Calculated properties

When Sn3Si7 (space group I-4m2) is calculated with DFT (PBEsol), the bulk elastic modulus is 73 GPa. We ran DFT (PBEsol) on AlIn4Sb3As2 (space group Imm2, #44) and found that its bulk elastic modulus is 49 GPa.